First-principles data

crystal, space group, case, method, remark, result
Sc5C, R-3m, "point defect P_{C}, 1-in-4 replacement", MACE-MPA-0 (machine-learned potential), -, substitution energy E_sub -0.77 eV
Ti2TaAl3, Cmmm, "(010) surface plane, 5.9 Å slab", HISS, -, E_vac − EF 4.29 eV
SnGe, P21, "(001) surface plane, hydrogen-terminated film, 15.1 Å thick", HSE06, -, EA 4.10 eV
MgCuSb, P63mc, "(10-10) surface plane, 7.5 Å slab", r²SCAN+SOC, -, DOS near EF (about ±0.2 eV) 0.185 states/eV per atom
NiAu3, I4/mmm, "point defect Pd_{Au} (site 3 of 3), x_Pd = 16.7%", LDA, -, DOS near EF (about ±0.4 eV) 1.329 states/eV per atom
In4Ga3P2As5, R3m, "neutral point defect Va_{In} (site 2 of 4), 42 atoms per supercell, pure elements as reference", LDA, doubtful: it includes the strain energy of another functional's geometry, defect formation energy 3.14 eV
CaRu4Sn6, I-42m, "point defect Al_{Sn} (site 1 of 2), 1-in-18 replacement", PET-OMAD-S (machine-learned potential), -, substitution energy E_sub 0.14 eV
YCuSi, P4/nmm, "neutral point defect Va_{Cu}, 24 atoms per supercell, pure elements as reference", PBEsol, -, defect formation energy 1.22 eV
MgSc2Au, P4/mmm, -, HSE06, -, DOS near EF (about ±0.4 eV) 0.343 states/eV per atom
Ti5Ru4Al, P4/mmm, "neutral point defect Va_{Al}, 40 atoms per supercell", HSE06, -, DOS near EF (about ±0.4 eV) 0.274 states/eV per atom
V3Mo2Ru, P4/mmm, "point defect Mn_{Ru}, 1-in-4 replacement", HSE06, -, DOS near EF (about ±0.4 eV) 0.455 states/eV per atom
Ca4PBr5, C2/m, "(010) surface, 4.2 Å film", PBEsol, -, ionization potential 4.74 eV
Ag4Zn2Ga5, C2/m, "(001) surface plane, 12.6 Å slab", r²SCAN+SOC, doubtful: it includes the strain energy of another functional's geometry, surface energy 0.90 J/m²
Sn2SO3, R-3m, -, PBEsol, -, incompressibility 78 GPa
SrPt4P6, C2/c, "point defect As_{P} (site 3 of 3), 1-in-24 replacement", WC, doubtful: it includes the strain energy of another functional's geometry, substitution energy E_sub 0.56 eV
W5Mo4, I4/mmm, -, r2SCAN, -, lattice constant a 9.477 angstrom; c 3.165 angstrom; theoretical density 15.22 g/cm³; mean nearest-neighbour distance 2.737 angstrom; minimum distance between any two atoms 2.736 angstrom
CaMnCl4, -, "point defect Al_{Mn} in a sheet, 1-in-6 replacement", r2SCAN, -, ionization potential 3.44 eV
W2MoSe2Te4, P-6m2, "neutral W interstitial, 36-atom cell", HSE06, "doubtful: the moment doesn't fit the electron count, so bands are partly filled on this k-mesh", calculated gap between the highest occupied and lowest unoccupied levels 0.000 eV; total spin moment ms of the cell 1 μB; maximum site-projected spin moment 0.202 μB
GdAlO3, Imma, "neutral O vacancy (5-fold site), 40-atom cell", PBEsol, -, mean outward NN displacement Δr around the defect 0.013 angstrom; maximum change in position of a host atom 0.040 angstrom
CaPt2GaSi, P4/nmm, -, TM, doubtful: it includes the strain energy of another functional's geometry, enthalpy of formation -0.88 eV atom⁻¹
IrCuAl2, Cmme, "point defect Sn_{Al} (12-fold site), 1-in-24 replacement", vdW-DF3-opt1, -, DOS near EF (about ±0.4 eV) 0.148 states/eV per atom
RuGeSi, P4/nmm, "(001) surface, 5.4 Å film", r2SCAN, -, DOS near EF (about ±0.2 eV) 0.500 states/eV per atom
Cu2CdSiSSe3, Cm, "point defect Te_{S}, 1-in-4 replacement", PET-OMAD-S+D3(BJ) (machine-learned potential), -, substitution energy E_sub 1.30 eV
Zn3CdSTe3, R3m, -, PET-OMat-S (machine-learned potential), -, enthalpy of formation -0.50 eV atom⁻¹